LAK on r2SCAN geometries gives an O atom (bonded to 3 Ga; to 4 Ga without the defect; 2.40 Å from the defect) at interstitial H (charge -1; as H on metal; nearest metals Ga at 1.6 Å, Ga at 2.2 Å, Ga at 2.5 Å, Ga at 2.6 Å and Ga at 3.2 Å) in Ga2O3 in the amorphous phase (remark: such values missed their lab check; a learned potential made the glass; usually not the lowest form at this charge; includes a lasting rearrangement of the glass) a quadrupole coupling C_Q of ¹⁷O of 4.48 MHz.

HSE06-D3(BJ)//r2SCAN+rVV10 predicts that the reaction O-H* + HfCl4 → O-HfCl3* + HCl at a full inhibitor layer of (dimethylamino)trimethylsilane (bound by SiMe3(NMe2) + H* → SiC3H9* + C2H7N; 2.8 per nm²), less one molecule per cell, on OH-terminated amorphous SiO2 (4.1 OH nm⁻²) (1.45 nm² cell) (remark: not checked against measurements; one patch of a glass that a learned potential made; the slab has a lower form) has a transition-state energy (relative to the separated reactants) of -0.25 eV, an activation barrier (from the adsorbed state) of 0.71 eV, a shift of the transition-state energy by the inhibitor (inhibited less uninhibited surface, each at its best site) of 0.48 eV, a reaction energy (from the separated reactants to the adsorbed products) of -0.56 eV and a reaction energy (from the separated reactants to the separated products) of -0.14 eV.

DFT (PBEsol) predicts that SrTiO3 (perovskite, 8 f.u. cell, 7 Ba in place of Sr) (one quasi-random cell, stress-free, space group R3m, pseudocubic axes a ≤ b ≤ c, single domain at 0 K and fixed strain) (remark: the same calculation in r2SCAN+rVV10 missed its lab check; the cell is polar, so this may be a frozen ferroelectric's response; omits the quantum motion that keeps real SrTiO3 non-polar) has a mean static permittivity of 65.2, a static permittivity along a of 65.2, a static permittivity along b of 65.2 and a static permittivity along c of 65.2.

hybrid DFT (HSE06) gives near-interface oxygen vacancy in a-SiO2/a-InGaZnO4 (0.1 Å into the amorphous SiO2 from interface 2, at a site bonded to 2 In + 1 Si) (remark: one site in one model) a net spin moment (charge state +2) of 0.00 μB and a shortest distance across the vacancy, In-In (charge state +2) of 3.78 Å.